{"formula": "RhF5(ads) → RhF4(ads) + F(ads) on Si-terminated RhSi(011) (MnP type, axes b < a < c)", "xc": "r²SCAN+rVV10//rev-vdW-DF2", "remark": "this method puts whole depositions too far uphill", "ΔE of reaction with adsorbates at infinite separation [eV]": -2.40}
{"formula": "N2H4* + Cl* → NH2NH* + HCl* on Mo(110) predosed to 5.3 Cl per nm²", "case": "simulation cell of 1.12 nm² in the surface plane", "xc": "RPBE//rev-vdW-DF2", "remark": "not checked against measurements; the layer rearranges into a higher form than its reference, and a lower one may exist; an adsorbed state may be short-lived", "ΔE of reaction with adsorbates at infinite separation [eV]": 0.72}
{"formula": "amorphous Hf2Si2O5N2", "case": "reaction Si-N + NH3 → Si-NH2 + H-N of one molecule with one Si-N bond, mean over 3 typical bonds", "xc": "rev-vdW-DF2 on r²SCAN+rVV10 geometries", "remark": "the same calculation in r2SCAN+rVV10 missed its lab check on reaction energies; a learned potential made the glass; the search is unsure in glasses with a metal; at some sites the attacked bond doesn't fully break", "overall reaction energy from the free gas molecule and guest-free glass to the product (negative if downhill) [eV]": 1.17}
{"formula": "amorphous WO3 with 4.1 OH per nm² (a model of tungsten's native oxide)", "case": "reaction Hf(NMe2)4 → HfC8H24N4(H2)* (in which the surface's O-H bond parts, with what it took from the surface in brackets; Hf(NMe2)4 = tetrakis(dimethylamido)hafnium), 1.46 nm² cell", "xc": "r²SCAN+rVV10", "remark": "not checked against measurements; one patch of a glass that a learned potential made", "E(adsorbed products) − E(separated reactants) [eV]": -3.50}
{"formula": "a-Si3N4 with 4.3 NH2/nm² and 4.3 NH/nm²", "case": "reaction [CHO2]* + Mo(CO)6 → [CHO2]Mo(CO)5* + CO at a full inhibitor layer of HCOOH (bound by HCOOH + NH2* → CHO2* + NH3; 4.3 per nm²), lateral cell area: 1.16 nm²", "xc": "ωB97M-V//r²SCAN+rVV10", "remark": "not checked against measurements; its edge-sharing tetrahedra may be unusually reactive; one patch of a glass that a learned potential made; the separated products may be too high; the slab has a lower form", "reaction energy from the separated reactants to the separated products [eV]": 0.37}
{"formula": "amorphous Al2O3 surface with an OH density of 7.2 nm⁻²", "case": "reaction MoCl5 → MoCl4* + Cl* at a full inhibitor layer of methanethiol (bound by MeSH + OH* → CH3S* + H2O; 4.5 per nm²), lateral cell area: 1.11 nm²", "xc": "optB88-vdW//r²SCAN+rVV10", "remark": "not checked against measurements; in the adsorbed product the ligand only bridges to the surface; one patch of a glass that a learned potential made; the slab has a lower form", "E(adsorbed products) − E(separated reactants) [eV]": 0.40}
{"formula": "Al(111) with a terrace F coverage of 3.6 nm⁻²", "case": "etch step *AlF2 + *F → AlF3(g) (the Al is an adatom, and takes F from the terrace), lateral cell area of 1.10 nm²", "xc": "r²SCAN+rVV10", "remark": "not checked against measurements", "E_rxn to the isolated products [eV]": 0.71, "reaction energy with the products still adsorbed [eV]": -0.25, "E_des of the gaseous product [eV]": 0.96, "reaction energy with the product kept adsorbed in its lowest-energy geometry found [eV]": -0.87, "energy to desorb the gaseous product from its lowest-energy adsorbed form found [eV]": 1.58}
{"formula": "*CH2C(CH)C(CH2)O → *CH2C(C)C(CH2)O + *H over Ru(10-11)", "xc": "r²SCAN+rVV10//rev-vdW-DF2", "remark": "not checked against measurements", "ΔE of reaction with adsorbates at infinite separation [eV]": -0.51}
{"formula": "pristine W(110)", "case": "reaction Zr(NMe2)4 → Zr(NMe2)3* + NMe2* (Zr(NMe2)4 = tetrakis(dimethylamido)zirconium), lateral cell area: 1.13 nm²", "xc": "r²SCAN+rVV10", "remark": "not checked against measurements", "E(adsorbed products) − E(separated reactants) [eV]": -4.42}
{"formula": "*NH2NH → *NH2N + *H over Ir(211)", "xc": "optB88-vdW//rev-vdW-DF2", "remark": "not checked against measurements", "ΔE of reaction with adsorbates at infinite separation [eV]": -0.35}
{"formula": "reaction of adsorbed N,N'-diisopropylacetamidinate with adsorbed HCOOH to give adsorbed N,N'-diisopropylacetamidine and adsorbed HCOO on Cu(111)", "case": "HiPr-amd: N,N'-diisopropylacetamidine, iPr-amd: N,N'-diisopropylacetamidinate", "xc": "r²SCAN+rVV10//rev-vdW-DF2", "remark": "not checked against measurements", "ΔE of reaction with adsorbates at infinite separation [eV]": -0.57}
{"formula": "elementary step NHN* → NH* + N* over Mo/N-terminated β-Mo2N(001)", "xc": "r²SCAN+rVV10//rev-vdW-DF2", "remark": "not checked against measurements", "ΔE of reaction with adsorbates at infinite separation [eV]": -1.29}
{"formula": "Si0.5Ge0.5(100)-(2×1) with the dangling bond of each dimer atom saturated by one H", "case": "reaction Ge-H* + SiH3Me → Ge-SiH2Me* + H2 (SiH3Me = methylsilane), lateral cell area: 1.22 nm²", "xc": "ωB97M-V//r²SCAN+rVV10", "remark": "not checked against measurements; one random arrangement of the alloy", "E(adsorbed products) − E(separated reactants) [eV]": -0.33, "reaction energy from the separated reactants to the separated products [eV]": -0.29, "by-product desorption energy [eV]": 0.04}
{"formula": "dissociation of adsorbed CH2CC into adsorbed CHCC and H on the Co/Si-terminated CoSi(100) surface", "xc": "optB88-vdW//rev-vdW-DF2", "remark": "not checked against measurements", "ΔE of reaction with adsorbates at infinite separation [eV]": 0.18}
{"formula": "hydroxylated TiO2 (anatase) (001), 4.7 terminal OH/nm^2", "case": "reaction O-TiCl3* + H2O → O-TiCl2(OH)* + HCl (co-reactant's ligand exchange; following O-H* + TiCl4 → O-TiCl3* + HCl; the grafted Ti is bonded to one O and one OH of the surface), 1.28 nm² slab cell", "xc": "RPBE//r²SCAN+rVV10", "remark": "not checked against measurements; other bonds change too", "reaction energy from separated reactants to separated products [eV]": -0.05}
{"formula": "amorphous HfO2 surface with an OH density of 6.7 nm⁻²", "case": "reaction Hf(NMe2)4 → HfC8H24N4(H)* (in which the surface's O-H bond parts, with what it took from the surface in brackets; Hf(NMe2)4 = tetrakis(dimethylamido)hafnium) at a full inhibitor layer of pyrrole (bound by pyrrole + OH* → C4H4N* + H2O; 3.3 per nm²), lateral cell area: 1.19 nm²", "xc": "HSE06-D3(BJ)//r²SCAN+rVV10", "remark": "not checked against measurements; one patch of a glass that a learned potential made", "E(adsorbed products) − E(separated reactants) [eV]": -1.73}
{"formula": "*CH3N → *CH2N + *H over Rh(111)", "xc": "RPBE//rev-vdW-DF2", "remark": "not checked against measurements", "ΔE of reaction with adsorbates at infinite separation [eV]": 0.35}
{"formula": "surface reaction TiF4(ads) + SiI3(ads) → TiF3(ads) + SiFI3(ads) on Si-terminated C54 TiSi2(111)", "xc": "optB88-vdW//rev-vdW-DF2", "remark": "this method puts whole depositions too far uphill", "ΔE of reaction with adsorbates at infinite separation [eV]": 0.50}
{"formula": "surface reaction SiH3Cl(a) → SiH2Cl(a) + H(a) on the Si termination of CoSi2(111) in the presence of 16.1 preadsorbed Si atoms per nm²", "case": "simulation cell of 1.12 nm² in the surface plane", "xc": "rev-vdW-DF2", "remark": "not checked against measurements", "ΔE of reaction with adsorbates at infinite separation [eV]": -0.85}
{"formula": "methylated amorphous SiO2 (a model of SiOCH), with 2.8 Si-CH3 and 1.4 OH per nm²", "case": "reaction pyrrole → NC4H4* + H* (by N-H scission, opening one of the surface's Si-O bonds), 1.45 nm² cell", "xc": "rev-vdW-DF2//r²SCAN+rVV10", "remark": "not checked against measurements; one patch of a glass that a learned potential made; the slab may have a lower form", "E(adsorbed products) − E(separated reactants) [eV]": 1.12}
{"formula": "amorphous SiBCN with 8% H (modelled as Si28B24N54C8H10)", "case": "reaction B-C + NH3 → B-NH2 + H-C of one molecule with one B-C bond, mean over 3 typical bonds", "xc": "r²SCAN on r²SCAN+rVV10 geometries", "remark": "the same calculation in r2SCAN+rVV10 missed its lab check on reaction energies; the glass is a bond-switching model; this glass's gap and easiest reactions may be those of defects", "overall reaction energy from the free gas molecule and guest-free glass to the product (negative if downhill) [eV]": 0.10}
{"formula": "dissociation of adsorbed AlBrI3 into adsorbed AlI3 and Br on the Al/Sc-terminated Al3Sc(111) surface", "xc": "r²SCAN+rVV10//rev-vdW-DF2", "remark": "this method puts whole depositions too far uphill", "ΔE of reaction with adsorbates at infinite separation [eV]": -0.88}
{"formula": "clean Si(001)-(2×1)", "case": "reaction In (second layer) + Si (top layer) → In (top layer) + Si (second layer) (direct exchange between the top two layers; the two bonded atoms swap places directly, with no adatom or vacancy to help), 2.36 nm² slab cell", "xc": "rev-vdW-DF2//r²SCAN+rVV10", "remark": "not checked against measurements; the surface rearranged as it relaxed", "ΔE_rxn [eV]": -0.65}
{"formula": "CH3NH* → CH3* + NH* on Co(0001)", "xc": "r²SCAN+rVV10//rev-vdW-DF2", "remark": "not checked against measurements", "ΔE of reaction with adsorbates at infinite separation [eV]": -0.54}